Computed values

crystal & space group & system & experimental value & theory & remark & energy of formation [eV/atom] \\
\hline
AlB7As8 & Fmm2 & - & - & r2SCAN+D3(BJ) & - & 0.4 \\
TaNbCN & P3m1 & - & - & SCAN & doubtful: it includes the strain energy of another functional's geometry & -0.8 \\
Ba2SrTi3O9 & P4mm & - & - & vdW-DF-cx & doubtful: it includes the strain energy of another functional's geometry & -3.5 \\
K3Br2I & P-6m2 & - & - & DFT-PBEsol & - & -1.7 \\
AgSb3 & Pm-3m & - & - & DFT (LDA) & doubtful: it includes the strain energy of another functional's geometry & 0.3 \\
ordered Ge0.5Si0.5C & R3m & - & - & PET-OMAD-S (machine-learned potential) & - & 0.2 \\
Cs2SnClI5 & I4mm & - & - & PW91 & - & -1.4 \\
TiRhCoAl & P4mm & - & - & DFT-PBE & - & -0.7 \\
ordered As2S1.5Te1.5 & C2/m & - & - & PET-OMat-S (machine-learned potential) & doubtful: it includes the strain energy of another functional's geometry & 0.0 \\
Cu3Mg2CdAs4 & P-42m & - & - & PET-OMat-S (machine-learned potential) & - & -0.1 \\
ordered MnSe0.25Te0.75 & P-6m2 & - & - & DFT-PBE & - & -0.2 \\
Ba2ZrHfO6 & Fm-3m & - & - & DFT (r2SCAN) & - & -3.6 \\
FeCoPtNi5 & P4/mmm & - & - & DFT-PBE & - & -0.1 \\
W3SnS7Se & P3m1 & - & - & optB88-vdW & doubtful: it includes the strain energy of another functional's geometry & -0.7 \\
Mn2FeVO6 & P4/mmm & - & - & DFT-PBE & doubtful: it includes the strain energy of another functional's geometry & -1.3 \\
ordered Si0.5Sn0.5 & F-43m & - & - & DFT (r2SCAN) & doubtful: it includes the strain energy of another functional's geometry & 0.2 \\
ZrNbCN & P4/mmm & P4/mmm-type order, 33% pairs of dissimilar atoms & - & DFT-PBEsol & doubtful: it includes the strain energy of another functional's geometry & -1.2 \\
Ti2WAl9 & P4/mmm & - & - & DFT (r2SCAN) & doubtful: it includes the strain energy of another functional's geometry & -0.3 \\
Ba2SbNbO6 & Amm2 & - & - & DFT-PBE & - & -2.4 \\
Ti2CO2 & I-4m2 & - & - & SevenNet-0+D3(BJ) (machine-learned potential) & doubtful: it relaxed to a cell whose proportions differ from the given one's by over 8% & -1.8 \\
YCoWO6 & P-31c & - & - & PBE+U & - & -2.5 \\
Al3PAs2 & Imm2 & - & - & DFT-PBEsol & - & -0.5 \\
Bi2S3 & C2/m & - & Bi2S3 (Pnma): formation enthalpy -34.2 kcal/mol (298 K) & r2SCAN+D3(BJ) & doubtful: it includes the strain energy of another functional's geometry & -0.5 \\
LaIrSi3 & I4mm & - & - & DFT (r2SCAN) & doubtful: it includes the strain energy of another functional's geometry & -0.9 \\